Simulation summary

[DD-PBE0 on HSE06 geometries] monoclinic ZrO2 [P21/c, monoclinic], Y at the Zr position paired with Al at the Zr position (Y_Zr–Al_Zr), charge -1, spin 1/2, about C1 symmetry, nucleus: Zr with 7 O at 2.05 to 2.28 Å, 6.76 Å from the atom with the most spin (remark: this charge is never the stable one; the isotropic part is numerically unsure by about 3 MHz; the isotropic part lacks core polarization): isotropic ⁹¹Zr hyperfine coupling a = -1.25 MHz
[PBEsol on HSE06 geometries] HfZrO4 [Pc], Mg on Hf's site next to Ta on Hf's site, polar orthorhombic phase, Hf and Zr in alternate (001) planes, charge -2, spin 1/2, about C1 symmetry, nucleus: Zr with 7 O at 2.04 to 2.27 Å, 3.41 Å from the atom with the most spin (remark: hardly checked against measurements for such a metal; the isotropic part is numerically unsure by about 3 MHz; the isotropic part lacks core polarization): isotropic ⁹¹Zr hyperfine coupling a = -6.43 MHz